Q: What does r²SCAN+rVV10 give for Ag2PbSe3 [Cmc21, orthorhombic]?
A: The formation energy per atom is -0.13 eV per atom.

Task: estimate the r²SCAN result for AgOsF6 [P42/mcm, tetragonal].
Answer: V/N 14.3 Å3/atom

Task: estimate the r²SCAN result for trirubidium phosphide [Fm-3m, cubic].
Answer: formation energy per atom -0.24 eV per atom

Q: What does r²SCAN give for MnAsTe [P213, cubic]?
A: The maximum on-site magnetic moment is 4.01 μB, the magnetic polarization J is 0.67 T, the absolute DOS spin polarization at EF is 100 % and the magnetic energy difference ΔE = E_other − EFM (lowest-energy other order) is 62 meV per magnetic atom.

Task: estimate the r²SCAN+D4 result for BiSeI [Pnma].
Answer: magnetization M 0.00 μB per atom

Task: estimate the r²SCAN+D4 result for C8H10S2 [P1, triclinic].
Answer: V/N 10.3 Å3/atom

Q: What does r²SCAN give for CrVMoO7 [P-1]?
A: The theoretical density is 3.72 g/cm³ and the E_coh per atom is 5.70 eV per atom.

Q: What does r²SCAN give for LaAcTi2O6 [R32, rhombohedral]?
A: The magnetization M is 0.20 μB per atom.

Task: estimate the HSE06 result for Na2HgSn [F-43m].
Answer: calculated Eg 0.00 eV

Q: What does r²SCAN give for tetrapalladium sulfide [P-421c, tetragonal]?
A: The calculated Eg is 0.00 eV.

Q: What does r²SCAN give for Li3Co2Fe2O8 [C2/m, monoclinic]?
A: The theoretical density is 4.74 g/cm³, the E_hull (compound itself excluded from the hull) is 50 meV atom⁻¹ and the E_coh per atom is 4.78 eV per atom.

Q: What does r²SCAN give for TlCu2GaSe4 [Pmn21, orthorhombic]?
A: The theoretical density is 6.28 g/cm³, the E_hull (compound itself excluded from the hull) is 25 meV atom⁻¹, the E_coh per atom is 3.28 eV per atom and the DOS at the Fermi level is 0.01 per eV per atom.

Task: estimate the PBE result for Rh7Te [P4/nmm, tetragonal].
Answer: V/N 16.9 Å3/atom

Task: estimate the r²SCAN result for MnNi3C [Pm-3m, cubic].
Answer: theoretical density 7.55 g/cm³, E_hull (compound itself excluded from the hull) 131 meV atom⁻¹, E_coh per atom 4.99 eV per atom and DOS at the Fermi level 1.04 per eV per atom

Q: What does r²SCAN+rVV10 give for HgPdS2 [C2/m, monoclinic]?
A: The V/N is 20.9 Å3/atom.

Q: What does PBE give for RbMnF4 [P4/mmm, tetragonal]?
A: The theoretical density is 3.58 g/cm³, the E_coh per atom is 4.17 eV per atom and the DOS at the Fermi level is 0.11 per eV per atom.

Task: estimate the HSE06 result for Rb2LiCoF6 [R-3m, rhombohedral].
Answer: electronic band gap at the HSE06 level 3.64 eV

Task: estimate the PBE result for Cs2CdCl4 [Cmcm].
Answer: theoretical density 2.82 g/cm³, E_hull (compound itself excluded from the hull) 16 meV atom⁻¹ and E_coh per atom 2.80 eV per atom

Task: estimate the r²SCAN with independent particles and HSE06's gap, at long wavelengths result for LiBO2 [Pna21] (gap: HSE06, wavelength: 589, thickness: 500).
Answer: n(0) (IPA) 1.64 and long-wavelength birefringence in the independent-particle approximation 0.004

Q: What does r²SCAN give for K2NiF4-type Rb2ZnF4 [I4/mmm]?
A: The formation energy per atom is -2.86 eV per atom.

Q: What does r²SCAN+U give for Ba8Co6Nb2O23 [P1, triclinic]?
A: The theoretical density is 6.31 g/cm³ and the E_hull (compound itself excluded from the hull) is 16 meV atom⁻¹.

Q: What does r²SCAN give for CoRh2Se4 [Fd-3m, cubic]?
A: The calculated Eg is 0.33 eV.

Q: What does r²SCAN+rVV10 give for LiFeI4 [P-42c, tetragonal]?
A: The V/N is 37.6 Å3/atom.

Q: What does PBE give for Sc3RhC4 [C2/m]?
A: The magnetization M is 0.00 μB per atom.